| compound | space group | system | functional | result |
|---|---|---|---|---|
| HfTi₂N₃ | P-3m1, trigonal | double counting: following, bands: r2scan, kelvin: 600, wavelength: 633 | r2SCAN+DMFT at 600 K with no U on the anions, paramagnetic, from the conductivity under 0.5 eV | DMFT plasma energy from the partial conductivity sum rule with a cutoff of 0.5 eV 7.07 eV |
| PdBi₄ | P4/mmm, tetragonal | - | r2SCAN+rVV10 | ΔH_f -0.1 eV/atom |
| Li5MgHf18N24 | P-3m1 | wavelength: 633, thickness: 10 | DFT (PBEsol) | plasma energy (minimum over polarisation directions) 5.24 eV; intermediate principal plasma energy normalized to the largest 1; transparency bandwidth above the lowest plasmon energy 0.48 eV; 633 nm reflectivity 3 %; plasmonic FOM (−Re ε/Im ε) at 633 nm 0.00; color coordinate L* 42 |
| half-Heusler LuNiBi | F-43m | temperature: 300, bands: hse06, carriers: holes, doping: 19 | r2SCAN's bands fitted to HSE06's (with spin-orbit coupling) | HSE06+SOC band gap of the bands used 0.09 eV |